With rVV10, we obtain for CH7Ga3O (P-1) (at 1.5 GPa) a lattice parameter a of 6.157 Å, a cell length b of 6.464 Å, a crystal density of 2.668 g cm⁻³, an average nearest-neighbour interatomic distance of 1.502 Å, a shortest H–neighbor distance in the first coordination shell of 1.547 Å and a maximum first-shell bond length around hydrogen of 1.757 Å.
Calculations on Co2CuIn2 (I4/mmm) (-2.4% axial strain in the [100] direction) with PET-OMat-S (machine-learned potential) yield a mean atomic volume of 15.3 Å^3/atom.
With HISS, we obtain for V3In (P4/mmm) (remark: without LO-TO splitting) an ω_max(Γ) of 302 cm^-1.
With HISS, we obtain for SrCaIrPtSn4 (Amm2) ((001) biaxial strain, ε = +1%) a DOS near E_F (about ±0.2 eV) of 0.292 states/eV per atom, an E(ε) − E(0) of 3.004 meV atom⁻¹ and a ⟨σ_∥⟩ (tension positive) of 1.957 GPa.